First-principles data

Within DFT (r2SCAN), the point defect Cl_i in orthorhombic iridium monosilicide (Pnma) (most favorable site, Cl coordination: 1 Si + 3 Ir, host Si off-lattice) is found to have a lowest of the three local vibrational mode energies of Cl (host atoms fixed) of 43 meV, a Cl LVM energy (middle of 3 modes, fixed host) of 47 meV and a highest Cl vibrational frequency ħω in the rigid-lattice approximation of 47 meV.